optB88-vdW predicts that a neutral Al vacancy (next to 4 P) in Al3B2P3As2 [R3m] (70-atom cell) (remark: doubtful: the moment doesn't fit the electron count, so bands are partly filled on this k-mesh) has a calculated largest Eg near the Fermi energy of 0.580 eV and a calculated energy separation between the highest filled and lowest empty states of 0.000 eV.

HSE06 predicts that a neutral iodine-site vacancy in orthorhombic LiH2SeI [Pmma] (40-atom supercell) has a calculated largest Eg near the Fermi energy of 1.889 eV, a calculated energy separation between the highest filled and lowest empty states of 1.424 eV, a net magnetic moment of the simulation cell (spin only) of 1 Bohr magnetons and a maximum local spin moment of 0.064 Bohr magnetons.